Simulation summary

Crystal	Theory	Remark	Cahill-Pohl minimum thermal conductivity at 300 K [W/(m K)]	Cahill-Pohl minimum thermal conductivity at high temperature [W/(m K)]	Longitudinal speed of sound [km/s]	Transverse speed of sound [km/s]
C-B-N glass (5 at.% B and 5 at.% N, balance C, ρ = 3.092 g/cm³)	r2SCAN+rVV10	a learned potential made the glass	1.8	5.6	15.5	9.73
amorphous Ge9Ag5Te66S20	r2SCAN+rVV10	a learned potential made the glass; its conductivities tend to be high	0.27	0.27	2.39	1.28
hafnium yttrium oxide glass (Hf₀.₉Y₀.₁O₁.₉₅)	r2SCAN+rVV10	a learned potential made the glass	0.94	1.0	4.84	2.55
amorphous As29Sb22Se30Te19	r2SCAN+rVV10	a learned potential made the glass; its conductivities tend to be high	0.26	0.26	2.25	1.20
HfZrON glass (31 at.% Hf, 3.1 at.% Zr, 61.3 at.% O and 4.6 at.% N)	r2SCAN+rVV10	a learned potential made the glass	0.93	1.0	4.85	2.52
amorphous Si65Al18Ti11Zr6 oxide	r2SCAN+rVV10	a learned potential made the glass	1.0	1.1	5.50	3.21
amorphous Hf64Lu36 oxynitride with 50% N	r2SCAN+rVV10	a learned potential made the glass	0.83	0.90	4.48	2.38
Si:H glass (32 at.% H, ρ = 1.885 g/cm³)	r2SCAN+rVV10	a learned potential made the glass; the alloy has partly unmixed	0.97	1.1	6.11	3.58
aluminum hafnium oxide glass (Al₀.₈₆Hf₀.₁₄O₁.₅₇)	r2SCAN+rVV10	a learned potential made the glass	1.3	1.7	7.02	3.83
non-crystalline Zr0.57Al0.27Y0.16O1.53N0.17	r2SCAN+rVV10	a learned potential made the glass	1.1	1.4	6.30	3.31
ITZO glass (In:Sn:Zn = 37:34:29)	r2SCAN+rVV10	a learned potential made the glass	0.93	1.0	5.04	2.57
SiLaZrON glass (25.6 at.% Si, 7.6 at.% La, 5 at.% Zr, 40.2 at.% O and 21.6 at.% N)	r2SCAN+rVV10	a learned potential made the glass	1.1	1.2	5.90	3.19
silicon barium oxide glass (Ba/(Si+Ba) = 0.33)	r2SCAN+rVV10	a learned potential made the glass	0.79	0.86	4.50	2.49
Se-Si-As glass (15 at.% Si and 6 at.% As, balance Se)	r2SCAN+rVV10	a learned potential made the glass; its conductivities tend to be high	0.24	0.24	2.07	1.11
niobium hafnium oxide glass (Nb₀.₇₆Hf₀.₂₄O₂.₃₈)	r2SCAN+rVV10	a learned potential made the glass	0.83	0.90	4.59	2.47
S-As glass (38 at.% As, balance S)	r2SCAN+rVV10	a learned potential made the glass; its conductivities tend to be high	0.32	0.32	2.52	1.33
aluminum hafnium titanium oxide glass (Hf/(Al+Hf+Ti) = 0.19, Ti/(Al+Hf+Ti) = 0.16)	r2SCAN+rVV10	a learned potential made the glass	1.2	1.5	6.51	3.45
HfZrON glass (34.7 at.% Hf, 3.4 at.% Zr, 33.4 at.% O and 28.5 at.% N)	r2SCAN+rVV10	a learned potential made the glass	0.91	1.0	4.94	2.54
B₀.₆₅₂C₀.₁₈₅N₀.₁₆₃:H glass (8 at.% H, ρ = 2.468 g/cm³)	r2SCAN+rVV10	a learned potential made the glass	1.9	4.1	12.6	7.48
tantalum hafnium silicon oxide glass (Hf/(Ta+Hf+Si) = 0.36, Si/(Ta+Hf+Si) = 0.07)	r2SCAN+rVV10	a learned potential made the glass	0.80	0.87	4.29	2.29
tantalum barium germanium oxide glass (Ta₀.₇₆Ba₀.₁₅Ge₀.₀₉O₂.₂₃)	r2SCAN+rVV10	a learned potential made the glass	0.70	0.74	3.77	2.09
Se-Ge-S glass (32 at.% Ge and 24 at.% S, balance Se)	r2SCAN+rVV10	a learned potential made the glass; its conductivities tend to be high	0.29	0.29	2.37	1.31
amorphous Ge50Se24Te17S9	r2SCAN+rVV10	a learned potential made the glass; its conductivities tend to be high	0.37	0.37	2.88	1.60
amorphous N38H30B17Si15 at 1.950 g/cm³	r2SCAN+rVV10	a learned potential made the glass	1.4	1.9	7.24	4.15
amorphous Zn58In23Sn19 oxide	r2SCAN+rVV10	a learned potential made the glass	0.93	1.0	5.07	2.50
amorphous Ge31Sb14Se55	r2SCAN+rVV10	a learned potential made the glass; its conductivities tend to be high	0.32	0.32	2.58	1.42
aluminum hafnium silicon oxide glass (Hf/(Al+Hf+Si) = 0.34, Si/(Al+Hf+Si) = 0.25)	r2SCAN+rVV10	a learned potential made the glass	1.1	1.2	5.53	3.05
amorphous Hf72Si28 oxynitride with 50% N	r2SCAN+rVV10	a learned potential made the glass	0.96	1.1	5.04	2.69
Si₃C₂ glass (ρ = 2.644 g/cm³)	r2SCAN+rVV10	a learned potential made the glass	1.5	2.1	9.41	5.94
Se-Ge glass (27 at.% Ge, balance Se)	r2SCAN+rVV10	a learned potential made the glass; its conductivities tend to be high	0.25	0.25	2.11	1.16
AlMgCaON glass (29.7 at.% Al, 11.2 at.% Mg, 7.8 at.% Ca, 27.2 at.% O and 24.1 at.% N)	r2SCAN+rVV10	a learned potential made the glass	1.4	1.8	8.18	4.51
Te-Si-In glass (20 at.% Si and 13 at.% In, balance Te)	r2SCAN+rVV10	a learned potential made the glass; its conductivities tend to be high	0.24	0.24	2.25	1.23